{"compound": "LaRuCoB2", "space_group": "I-4m2", "system": "(100) surface, 11.3 Å film", "method": "HISS+SOC", "remark": "doubtful: it includes the strain energy of another functional's geometry", "specific surface energy [J/m2]": 2.43}
{"compound": "ScNiCu(100) surface", "space_group": "Cmcm, no. 63", "system": "t_film = 5.9 Å", "method": "r2SCAN+rVV10", "specific surface energy [J/m2]": 1.97}
{"compound": "FeCoNi3", "space_group": "Cmcm", "system": "(001) surface, 3.5 Å film", "method": "HISS", "remark": "doubtful: it includes the strain energy of another functional's geometry", "specific surface energy [J/m2]": 1.51}
{"compound": "WIr2Al8(001) surface", "space_group": "Immm, no. 71", "system": "t_film = 11.0 Å", "method": "HSE", "remark": "doubtful: it includes the strain energy of another functional's geometry", "specific surface energy [J/m2]": 2.00}
{"compound": "YAuBi2(101) surface", "space_group": "P4/nmm, no. 129", "system": "t_film = 8.3 Å", "method": "optB86b-vdW", "remark": "doubtful: it includes the strain energy of another functional's geometry", "specific surface energy [J/m2]": 0.79}
{"compound": "CoCrAs2(100) surface", "space_group": "Pmn21, no. 31", "system": "t_film = 3.5 Å", "method": "r²SCAN", "specific surface energy [J/m2]": 0.89}
{"compound": "Li3CuCl4(11-20) surface", "space_group": "R3m, no. 160", "system": "t_film = 9.5 Å", "method": "r²SCAN", "specific surface energy [J/m2]": 0.23}
{"compound": "RaAg2SnSe4(010) surface", "space_group": "I222, no. 23", "system": "t_film = 11.3 Å", "method": "HISS", "remark": "doubtful: it includes the strain energy of another functional's geometry", "specific surface energy [J/m2]": 0.22}
{"compound": "MgCdHg2Te4(11-20) surface", "space_group": "R3m, no. 160", "system": "t_film = 6.9 Å", "method": "HSE", "specific surface energy [J/m2]": 0.23}
{"compound": "δ′-dititanium nitride(101) surface", "system": "t_film = 3.7 Å", "method": "r²SCAN", "specific surface energy [J/m2]": 2.58}
{"compound": "SmNi2Si2", "space_group": "I4/mmm", "system": "(100) surface, 4.0 Å film", "method": "GGA-PBEsol", "specific surface energy [J/m2]": 1.67}
{"compound": "MnCo4Ni8(100) surface", "space_group": "C2/m, no. 12", "system": "t_film = 7.8 Å", "method": "MEAM (force field)", "specific surface energy [J/m2]": 2.10}